First-principles data

| compound | case | functional | remark | result |
|---|---|---|---|---|
| (101) surface of α-cristobalite SiO2 with 4.9 F/nm² | etch step (*O)2SiF2 + F(g) → (*O)SiF3 + *O• (F• breaking the Si-O back bond, from the Si side; once the site has reacted with 1 HF), 1.63 nm² cell | RPBE//r2SCAN+rVV10 | r2SCAN+rVV10 missed its lab check on barriers; a barrierless path may exist; semilocal DFT tends to lower or remove radicals' barriers | activation energy Ea, referenced to the adsorbed state 0.01 eV; reverse activation barrier, Ea,rev 0.49 eV; effective activation energy Ea,eff (largest uphill climb from any state to a later one) 0.01 eV |
| the reaction Co(tmeda)Cl2* → Co(CH3N(CH2)CH2CH2N(CH3)CH3)Cl2* + H* on Si-terminated CoSi2(111) precovered with 5.4 CH3 per nm² | 1.49 nm² cell, tmeda: tetramethylethylenediamine | harmonic transition-state theory on r2SCAN+rVV10//rev-vdW-DF2 | the same calculation in rev-vdW-DF2 missed its lab check on clean surfaces' barriers; the surface itself rearranges; may be too fast, as any rise to the separated fragments isn't counted | log10(k1/s⁻¹), forward step, T = 200 °C 0.6; log10(k1/s⁻¹), forward step, T = 300 °C 2.7; log10(k1/s⁻¹), forward step, T = 400 °C 4.2 |